First-principles data

magnesium metasilicate in R32 was studied in revPBE+D3 (remark: doubtful), where its hole mass (harmonic mean over directions) equals 2.721 m_e. Within LDA, Bi2InSbTe6 in Cm (remark: doubtful: the gap is so narrow that the bands may be inverted) is found to have a hole mass (harmonic mean over directions) of 0.312 m_e. Within non-SCC DFTB+LJ (tight binding), BN in Fmm2 is found to have a hole mass (harmonic mean over directions) of 1.002 m_e. LaScTa2O8 in C2 was studied in LDA (remark: doubtful), where its hole mass (harmonic mean over directions) equals 2.144 m_e. ordered Cd0.5Mg0.25Zn0.25Se in Pm was studied in r2SCAN, where its hole mass (harmonic mean over directions) equals 0.390 m_e. Within LDA, ordered ZnSe0.5Te0.25S0.25 in I-42m is found to have a hole mass (harmonic mean over directions) of 0.255 m_e, a shear modulus (Hill average) of 31.14 GPa, a Young's modulus (Hill average) of 81.38 GPa, a highest zone-centre vibration of the computed cell of 309.8 cm⁻¹, a Poisson's ratio (Hill average) of 0.307 and a longitudinal speed of sound in a polycrystal of 4.519 km/s. Sb4SeS3Te2 in Pm was studied in PBE+D3(BJ), where its hole mass (harmonic mean over directions) equals 0.225 m_e and its energy of mixing from Sb2Se2Te and Sb2S2Te in the R3m structure equals -3.737 meV/atom. Within BLYP, spinel germanium nitride (remark: doubtful) is found to have a hole mass (harmonic mean over directions) of 0.815 m_e. Within PBEsol, ScInGa2O6 in Cm (remark: doubtful) is found to have a hole mass (harmonic mean over directions) of 1.924 m_e. Within optB88-vdW, Ca6N2BiSb in Fm-3m is found to have a hole mass (harmonic mean over directions) of 0.137 m_e, a shear modulus (Hill average) of 49.44 GPa, a Young's modulus (Hill average) of 115.5 GPa, a highest zone-centre vibration of the computed cell of 434.7 cm⁻¹, an energy of mixing from Ca3NBi and Ca3NSb in the Pm-3m structure of 0.917 meV/atom and a Poisson's ratio (Hill average) of 0.168. TiSi3O8 in Immm was studied in r2SCAN, where its hole mass (harmonic mean over directions) equals 1.442 m_e and its energy of mixing from TiO2 and SiO2 in the P42/mnm structure equals 76.09 meV/atom. Within PBEsol, ordered AlAs0.8Sb0.2 in R3m is found to have a hole mass (harmonic mean over directions) of 0.269 m_e, a shear modulus (Hill average) of 36.54 GPa, a Young's modulus (Hill average) of 92.81 GPa, an elastic constant C11 of 122.4 GPa and an elastic constant C12 of 42.36 GPa.